DFT results

[PBE+D3] SbOF (R3): E_form = -1.7 eV/atom
[vdW-DF3-opt2] Li₄AgH₃ (I4mm): E_form = -0.4 eV/atom
[DFT-PBEsol] La₂ReC₂ (Pnma): E_form = -0.2 eV/atom
[r²SCAN+rVV10] RbW₂SbO₈ (P2/c): E_form = -2.1 eV/atom
[r²SCAN+rVV10] CsPaF6 (R-3): E_form = -3.9 eV/atom
[DFT (r2SCAN)] NaBiSe₂ (R3̄m): E_form = -0.9 eV/atom
[r²SCAN+rVV10] CaGa₃ (I4₁/amd): E_form = -0.5 eV/atom
[DFT (r2SCAN)] Sc₃TcAg₂ (P4/mmm): E_form = -0.3 eV/atom